Computed values

Q: What does r²SCAN+rVV10 give for NO adsorbed on fluorinated monoclinic HfO2(-111), with 18.3 F per nm² (coverage 0.76 per nm², intact) (remark: the surface is metastable, as it has a lower form)?
A: The deformation energy of the surface is 0.12 eV, the deformation energy of the adsorbate is 0.01 eV, the interaction energy of the deformed adsorbate and surface is -0.58 eV, the nonlocal dispersion term of the adsorption energy is -0.17 eV, the zero-point energy change on adsorption is 0.05 eV and the highest harmonic wavenumber of the adsorbate is 1988 cm-1.

Task: estimate the HSE06 ΔSCF on r²SCAN geometries result for the Ge_Al–Si_Al center in α-aluminum oxide in R-3c (charge 0, atom: O with 1 Si at 1.82 Å, 2 Al at 1.84 to 1.89 Å and 1 Ge at 2.37 Å, 1.8 Å from the defect) (remark: such values missed their lab check).
Answer: core-level O 1s binding-energy shift (relative to the perfect crystal) -0.21 eV

Task: estimate the transition-state theory on r²SCAN+rVV10 result for the Ru monomer on Cu(111) with a quarter of the first-layer atoms replaced by Ni (remark: not checked against measurements; the added element's arrangement is assumed).
Answer: rate per path of hopping in the easiest direction (25 °C) 350 s⁻¹, rate per path of hopping in the easiest direction (100 °C) 32000 s⁻¹, rate per path of hopping in the easiest direction (250 °C) 5.5e+06 s⁻¹ and rate per path of hopping in the easiest direction (400 °C) 9.4e+07 s⁻¹

Q: What does RPBE-D3//r²SCAN+rVV10 give for SnEt4 adsorbed on α-cristobalite SiO2(101) with 4.9 single silanols per nm² (coverage 0.61 per nm², intact) (remark: the same calculation in r2SCAN+rVV10 missed its lab check)?
A: The adsorption energy (negative if bound) is -0.65 eV.